{"compound": "Ta3Se4", "space_group": "C2/m", "method": "DFT (PBE)", "mean first-shell distance at the Se site [Å]": 2.677}
{"compound": "InAlGa2Se6", "space_group": "Cm", "method": "DFT (PBEsol)", "mean first-shell distance at the Se site [Å]": 2.551}
{"compound": "Sb2Se3", "space_group": "C2/m", "method": "PBE+D3(BJ)", "mean first-shell distance at the Se site [Å]": 2.858}
{"compound": "SnGeGaSb3Se8", "space_group": "Pm", "method": "PBE+D3(BJ)", "mean first-shell distance at the Se site [Å]": 2.909}
{"compound": "In2GaAlSe6", "space_group": "R3", "method": "DFT (PBEsol)", "remark": "doubtful: the result may have an error that comes from the set-up or the analysis", "mean first-shell distance at the Se site [Å]": 2.620}
{"compound": "Li2FeSe3", "space_group": "Cm", "method": "DFT (PBEsol)", "mean first-shell distance at the Se site [Å]": 2.403}
{"compound": "Sc4O3Se3", "space_group": "P2/m", "method": "DFT (PBE)", "mean first-shell distance at the Se site [Å]": 2.946}
{"compound": "HfZrTi2Se8", "space_group": "Pm", "method": "DFT (PBEsol)", "mean first-shell distance at the Se site [Å]": 2.666}
{"compound": "In5Al2GaSe8", "space_group": "C2", "method": "r2SCAN meta-GGA", "mean first-shell distance at the Se site [Å]": 2.620}
{"compound": "TaSbSe5", "space_group": "P2/m", "method": "DFT (PBEsol)", "mean first-shell distance at the Se site [Å]": 2.635}
{"compound": "NaMgAlSe3", "space_group": "C2/c", "method": "r2SCAN meta-GGA", "mean first-shell distance at the Se site [Å]": 2.300}
{"compound": "Y4Bi2NbSbSe14", "space_group": "C2/m", "method": "DFT (PBE)", "mean first-shell distance at the Se site [Å]": 2.814}
{"compound": "Ni3Cd3Se4", "space_group": "Pm", "method": "DFT (PBEsol)", "mean first-shell distance at the Se site [Å]": 2.620}
{"compound": "Au2BiSbSe4", "space_group": "Cc", "method": "DFT (PBE)", "mean first-shell distance at the Se site [Å]": 2.536}
{"compound": "Ta2Nb4Se15", "space_group": "Cm", "method": "r2SCAN meta-GGA", "mean first-shell distance at the Se site [Å]": 2.620}
{"compound": "As2Se3", "space_group": "C2/m", "method": "r²SCAN+D3(BJ)", "mean first-shell distance at the Se site [Å]": 2.718}
{"compound": "MgHgSe10", "space_group": "C2/m", "method": "DFT (PBEsol)", "mean first-shell distance at the Se site [Å]": 2.680}